Q: What does r²SCAN give for a Pt2CuIn4(11-20) slab (R-3m) (slab thickness = 8.6 Å)?
A: The work function φ is 4.37 eV.

Task: estimate the GGA-PBEsol result for TiCo6Sn6 (P6/mmm).
Answer: second-order elastic constant C13 86.91 GPa, second-order elastic constant C33 345.7 GPa, second-order elastic constant C44 64.80 GPa, largest single-site spin moment (m_max) 0.551 μ_B, Poisson's ratio (Voigt–Reuss–Hill average) 0.278 and isotropic aggregate V_P 5.332 km/s

Q: What does r²SCAN give for a RhNiCu4(110) slab (P4/mmm) (slab thickness = 3.6 Å)?
A: The magnetic moment per atom is 0.31 Bohr magnetons per atom.

Q: What does r²SCAN give for a Mg_Sb center (5-fold site) in a sheet of InSb2S4F (1 of 8 replaced) (remark: doubtful)?
A: The E_vac − E_VBM is 5.95 eV.

Q: What does r²SCAN give for an ordered MgS0.5Se0.5(110) slab (I-42d) (slab thickness = 8.2 Å)?
A: The CBM depth below vacuum is 2.92 eV.

Q: What does HSEsol give for Ti2NiAu (P4mm)?
A: The density of states N(E) averaged over approximately E_F ± 0.4 eV is 0.495 states/eV per atom.

Q: What does GGA-PBEsol give for an ordered NbW0.8Mo0.2(101) slab (P4/mmm) (slab thickness = 12.6 Å)?
A: The density of states N(E) averaged over approximately E_F ± 0.2 eV is 0.796 states/eV per atom.

Q: What does GGA-PBEsol give for a Be_In center in wolframite-type InVO4 (1 of 4 replaced)?
A: The unit-cell parameter a is 4.650 Å, the unit-cell parameter b is 5.725 Å, the lattice constant c is 4.887 Å, the average bond length at the dopant site (6 nearest neighbors) is 2.014 Å and the change in cell volume per atom is -1.222 %.

Q: What does r²SCAN give for YPdBC (P4/nmm)?
A: The density of states N(E) averaged over approximately E_F ± 0.4 eV is 0.201 states/eV per atom.

Task: estimate the GGA-PBEsol result for a perovskite YGaO3(100) slab (slab thickness = 8.3 Å).
Answer: computed E_gap 2.68 eV

Task: estimate the r2SCAN+rVV10 result for an I_Te center (site 1 of 3) in ordered MoVS2.5Te1.5 (P3m1) (1 of 9 replaced).
Answer: density of states N(E) averaged over approximately E_F ± 0.4 eV 0.353 states/eV per atom, DOS spin polarization near E_F -0.58 %, total magnetic moment per cell 6.229 μ_B and largest single-site spin moment (m_max) 1.197 μ_B

Q: What does BEEF-vdW give for an As_N center (site 6 of 7) in Hf2Ti2Cr3N7 (R3m) (14.3% As substitution)?
A: The density of states N(E) averaged over approximately E_F ± 0.4 eV is 0.399 states/eV per atom, the DOS spin polarization near E_F is -21.30 %, the total magnetic moment per cell is 5.113 μ_B and the largest single-site spin moment (m_max) is 2.365 μ_B.